| crystal | space group | method | remark | net spin moment [μ_B/atom] |
|---|---|---|---|---|
| O₁₂OsSc₆ | R-3 | DFT-r2SCAN | - | 0.00 |
| As₂La₃Se | Immm | r2SCAN+rVV10 | - | 0.00 |
| Ge₂NiTh | Cmcm | DFT-r2SCAN | - | 0.00 |
| AlPdZr | Amm2 | DFT-PBEsol | the magnetic order is undecided | 0.07 |
| Cr₃O₂₈P₈SbZn₄ | P1 | r2SCAN+U | - | 0.00 |
| Ba₂N₃V | Cmce | DFT-r2SCAN | - | 0.00 |
| AlHf4N3 | P63/mmc | DFT-PBEsol | - | 0.00 |
| BeN₄Si₂Zn | P2₁ | DFT-HSE06 | - | 0.00 |
| SnTe (stannous telluride) | Pnma | optB86b-vdW | - | 0.00 |
| Cd₂GaLiS₄ | I-42m | r2SCAN+rVV10 | - | 0.00 |
| InLa₃Te₆ | Pnnm | r2SCAN+rVV10 | - | 0.00 |
| Ni3Ga3Al4 | Im-3m | DFT-r2SCAN | - | 0.00 |
| AuBi₂O₄Pr | P4/mmm | r2SCAN+rVV10 | 4f moments left out | 0.00 |
| Sc2MoO6 | P42/mnm | DFT-HSE06 | - | 0.00 |
| Pd₅Se₄ | P2₁/c | DFT-r2SCAN | - | 0.00 |
| B₂GeMo₅ | I4/mcm | DFT (LDA) | - | 0.00 |